Computed values

formula	symmetry	system	method	remark	result
reaction Ni(CH2CHCH2)(Cp)* → Ni(Cp)* + CH2CHCH2* on Ni-terminated δ-Ni2Si(100) (axes b < a < c) precovered with 5.7 CH3 per nm²	-	A = 1.05 nm²	rev-vdW-DF2	this method missed its lab check on clean surfaces' barriers; the layer rearranges into a higher form than its reference, and a lower one may exist	ETS − EIS, with the adsorbed reactant as initial state 1.31 eV; Ea,app (from the gas-phase reactant) 0.67 eV
amorphous oxide of Ga and Zn in the atomic ratio 1:2	-	O atom (bonded to 1 Ga and 2 Zn; to 2 Ga and 1 Zn without the defect; 3.77 Å from the defect) at interstitial H (charge -1; as a hydroxyl; nearest metals Zn at 2.2 Å, Zn at 2.4 Å, Zn at 2.5 Å, Zn at 2.6 Å and Zn at 2.7 Å)	r2SCAN meta-GGA	not checked against measurements; a learned potential made the glass; metals trap two of the electrons, and in HSE06 such forms are almost never as stable as charge +1; includes a lasting rearrangement of the glass; without the cell's charged background, about 0.2 eV higher per unit of positive charge; with the core hole its sign may differ	O 1s binding energy shift in the initial-state approximation, relative to the O mean in the pristine film -0.95 eV; initial-state O 1s core-level shift (CLS) from the same atom's binding energy in the pristine structure -1.20 eV
orthorhombic TiSi₂	Cmcm	Rh diffusion by exchange with a vacancy, Ti-site substitution plus Ti vacancy, a < c < b cell convention, element-rich limits at the elemental phases or spontaneous vacancy onset, ignoring other compounds	optB86b-vdW on r2SCAN geometries	the same calculation in r2SCAN missed its lab check; diffusion in real samples may be far faster	diffusion activation energy at the equilibrium vacancy concentration under Ti-rich conditions 6.68 eV; diffusion activation energy at the equilibrium vacancy concentration under Si-rich conditions 4.99 eV
aqueous reaction H₂O₂ + Si(OH)₃(Ge(SiH₃)₃) → H₂O + Si(OH)₃(OGe(SiH₃)₃)	-	non-ionized species at 1 mol·L⁻¹ in pure water, solvent not modeled explicitly	LC-ωPBE-D3(BJ)/SMD//B3LYP-D4	checked against only a few measurements	Gibbs free energy of reaction at 25 °C -431.9 kJ/mol
α-cristobalite SiO2(101) with 4.9 single silanols per nm²	-	band of the symmetric C-H stretch of CH3 bonded to N (one mode per cell) at the reacting site after the step O-HfCl3* + MeNH2 → O-HfCl2(NHMe)* + HCl (earlier: HfCl4 binds at O-H and loses Cl as HCl), 1.6 nm² cell	rev-vdW-DF2	the product may have lower forms	average length of the stretching bonds 1.103 Å
Cu	Fm-3m	in shear on (111) along [1-10], other stresses relaxed	r2SCAN meta-GGA	-	E_strain at shear strain γ = 1.4% 0.3 meV atom⁻¹; E_strain at shear strain γ = 3.5% 1.6 meV atom⁻¹; E_strain at shear strain γ = 7% 6.2 meV atom⁻¹; E_strain at shear strain γ = 10.5% 12.7 meV atom⁻¹; E_strain at shear strain γ = 12.2% 16.3 meV atom⁻¹; E_strain at shear strain γ = 14% 20.0 meV atom⁻¹
AlCl₃(ads) → AlCl₂(ads) + Cl(ads) over Cl-precovered (5.9 per nm²) Al/Rh-terminated RhAl(110)	-	A = 1.01 nm²	RPBE//rev-vdW-DF2	the saddle has no imaginary mode on a rigid slab; the layer rearranges into a higher form than its reference, and a lower one may exist	ΔETS relative to the clean surface (gas-phase reference for both) 1.90 eV
the gas-phase protolysis Pt(MeCp)(CH3)3 + CH3SH → Pt(CH3S)(MeCp)(CH3)2 + CH4	-	-	r2SCAN-D4//ωB97X-D3(BJ)	the same calculation in ωB97M-V missed its lab check on activation energies	enthalpy of the singlet transition state relative to the separated reactants at 298 K 100.8 kJ/mol
wurtzite ZnO(101̄0) surface, hydroxylated to 3.0 terminal OH nm⁻² and 3.0 bridging OH nm⁻², with 3.0 H₂O nm⁻²	-	reaction O-H* + Hf(NMe2)4 → O-Hf(NMe2)3* + HNMe2 (first ligand exchange), surface supercell of 1.34 nm²	r2SCAN+rVV10	this method missed its lab check on barriers; a barrierless path may exist; includes a rearrangement after desorption	ΔE‡_overall, largest rise from any state to a subsequent one, desorption step included 0.09 eV
wurtzite InN	P6₃mc	C dopant on an In site (C_In), charge state +1, off-center C, free-carrier scattering neglected, defect concentration 1×10²⁰ cm⁻³	HSE06 (partly with r2SCAN force constants) + T-matrix and Boltzmann transport	the same calculation in r2SCAN missed its lab check on dopants that give free carriers; the defect's scattering is probably a little low; from a small supercell, whose images affect the defect strongly; rough, as an atom is too loosely held to be harmonic	mean phonon scattering rate at 0.5 THz due solely to defect-induced IFC changes 1.8 ns⁻¹; mean phonon scattering rate at 1 THz due solely to defect-induced IFC changes 200 ns⁻¹; mean phonon scattering rate at 1.5 THz due solely to defect-induced IFC changes 23 ns⁻¹; mean phonon scattering rate at 2 THz due solely to defect-induced IFC changes 42 ns⁻¹; mean phonon scattering rate at 3 THz due solely to defect-induced IFC changes 97 ns⁻¹; mean phonon scattering rate at 4 THz due solely to defect-induced IFC changes 110 ns⁻¹
monoclinic HfO₂(1̄11) hydroxylated to 2.3 bridged and 2.3 terminal OH groups/nm²	-	F atom (bonded to Si, and to Hf of the surface) of intact adsorbed SiF2, θ = 0.76 nm⁻²	HSE06 ΔSCF on r2SCAN+rVV10 geometries	its lab check passed, but had no case like this	F 1s core-level binding energy (CLBE, from the surface's pre-adsorption vacuum level, aligned to one measured peak) 691.19 eV
TiAlN2	I41/amd	Cl trapped at a vacancy of Ti, Cl next to 6 N and 3 Ti and 1 Al, one Al atom moved from its own site to a site of Ti, including the vacancy's formation, Cl taken from HCl with release of H2, removed Ti referred to the pure element	r2SCAN meta-GGA	not checked against measurements	solution energy E_sol excluding zero-point energy 8.99 eV; heat of solution with zero-point correction 9.01 eV
bare (100) surface of TiN	-	ordered monolayer of the alcohol C18H38O (R-OH → RO* + ½ H2, R = octadecyl)	r2SCAN+rVV10 on rev-vdW-DF2 geometries	this kind of calculation missed its lab check	surface density that minimises the energy per adsorbed molecule (3.2, 3.74 and 4.48 compared) 3.74 molecules/nm²
non-crystalline In–Ga–Zn oxide with [In]:[Ga]:[Zn] = 2:3:1	-	O atom (bonded to 1 In and 2 Ga at 1.81 to 2.16 Å), undefected host, quenched structure no. 4	r2SCAN meta-GGA	such values missed their lab check; a learned potential made the glass	nuclear quadrupole coupling constant C_Q of ¹⁷O 4.17 MHz; asymmetry ηQ of the quadrupole coupling tensor 0.62
reconstructed amorphous Al₂O₃ with F	-	recoil ejection of O from the surface, O knocked outward at 0° to the surface normal, starting 2.28 Å below the highest atom, 2 O-Al bonds to the substrate, 1.11 nm² supercell at 0 K	r2SCAN molecular dynamics	not checked against measurements; a learned potential made the glass; from the kinematics of one elastic head-on hit from behind, so not a sputtering threshold	He ion energy required to give the threshold recoil in a head-on elastic collision 16.7 eV; Ne ion energy required to give the threshold recoil in a head-on elastic collision 10.8 eV; Ar ion energy required to give the threshold recoil in a head-on elastic collision 13.1 eV; Kr ion energy required to give the threshold recoil in a head-on elastic collision 19.8 eV; Xe ion energy required to give the threshold recoil in a head-on elastic collision 27.6 eV; min. e-beam energy for threshold recoil 72.7 keV
4H-SiC	-	Cl–Ti complex (Cl_C–Ti_Si), 4H polytype, charge 0, spin 1/2, on the quasi-cubic site of C and the quasi-cubic site of Si, about Cs symmetry, nucleus: C with 4 Si at 1.87 to 1.89 Å, 4.05 Å from the atom with the most spin, mean of 2 alike	r2SCAN on HSE06 geometries	the ground state is unsure	local spin population from Voronoi analysis 0.011 electrons